Compound  Symmetry  Theory  ΔEf [eV/atom]
Ti6GaGe  Fm-3m  r²SCAN  -0.37